Crystal; Space group; Method; Result
C₃₄H₂₀F₄O₂; P1̄, #2; r2SCAN+rVV10; "minimum C–H interatomic distance 1.08 Å; NN C–C separation 1.35 Å; minimum C–F interatomic distance 1.35 Å; minimum C–O interatomic distance 1.37 Å"
C₂₀H₂₀Cl₂MnN₄O₂; P1̄, #2; r2SCAN+rVV10; "E_above_hull 184 meV/atom; cohesive energy per atom 4.96 eV per atom; ρ_calc 1.66 g/cm³"
H₂BOF₃; P2₁/c, #14; r2SCAN+rVV10; "magnitude of e²qQ/h at the O site 9.06 MHz; O NQR frequency ν_NQR (highest line) 2.67 MHz"
rock salt cesium iodide; -; r2SCAN+rVV10; VB1–VB2 splitting 0.00 eV
scandium hafnium zirconium arsenide Sc₂HfZrAs₄; P2/m, #10; DFT-r2SCAN; V/N 20 Å³ per atom
rubidium potassium titanium bromide Rb₂KTiBr₆; Pmmn, #59; r2SCAN+U+rVV10; "⟨V_Bader⟩(Rb) 30.2 Å³; ⟨V_Bader⟩(K) 20.6 Å³; ⟨V_Bader⟩(Ti) 10.2 Å³; ⟨V_Bader⟩(Br) 40.7 Å³"
C₂₃H₁₃Cl₂NO; P1̄, #2; r2SCAN+rVV10; "minimum H–O interatomic distance 1.03 Å; minimum C–H interatomic distance 1.08 Å; minimum C–N interatomic distance 1.29 Å; minimum C–O interatomic distance 1.33 Å; NN C–C separation 1.36 Å; minimum C–Cl interatomic distance 1.73 Å"
Zr4CoIr; I422; DFT-r2SCAN; total magnetic moment per atom 0.0 μ_B/atom
Cu₂PSe₃; Imm2, #44; DFT-r2SCAN; "G-modulus 27.7 GPa; elastic modulus 72.7 GPa; Poisson's ratio σ 0.31; ρ_calc 5.32 g/cm³; modulus of hydrostatic compression 62.6 GPa; universal anisotropy factor A_U 1.2"
TeSe2; Cmmm; r2SCAN+rVV10; "principal EFG component V_zz at the Te site -114 ×10²¹ V/m²; asymmetry parameter η of the Te EFG tensor 0.03; principal EFG component V_zz at the Se site 33.3 ×10²¹ V/m²; asymmetry parameter η of the Se EFG tensor 0.20"
SrZn; P63/mmc; r2SCAN+rVV10; "σ_abs/V for a small spherical nanoparticle in water at λ = 400–700 nm 53 μm²/μm³; σ_abs/V for a small spherical nanoparticle in water at λ = 700–1350 nm 6.2 μm²/μm³"
K2BiO3; C2/m; DFT-r2SCAN; ΔH_f -1.4 eV per atom
C₄H₇CuNO₅; P2₁/c, #14; r2SCAN+rVV10; total magnetic moment per atom 0.1 μ_B/atom
intermetallic CaLaRh₄Sn₂; P6̄m2, #187; DFT-r2SCAN; "width of the hyperbolic region 0.00 eV; mean imaginary part of the interband dielectric function from 800 to 2500 nm 36"
calcium palladium niobium oxide Ca₂PdNbO₆; P2₁/m, #11; DFT-r2SCAN; "principal EFG component V_zz at the Nb site -5.96 ×10²¹ V/m²; asymmetry parameter η of the Nb EFG tensor 0.61; magnitude of e²qQ/h at the Nb site 46.2 MHz; Nb NQR frequency ν_NQR (highest line) 7.46 MHz"
intermetallic Tb₂FeGa₈; P4/mmm, #123; DFT-r2SCAN; "Tb 5d orbital occupancy per atom 2.6; occupied Tb 5d band center relative to the Fermi level -2.84 eV; Fe 3d orbital occupancy per atom 6.9; occupied Fe 3d band center relative to the Fermi level -2.33 eV; Ga 4s orbital occupancy per atom 1.1; occupied Ga 4s band center relative to the Fermi level -6.36 eV"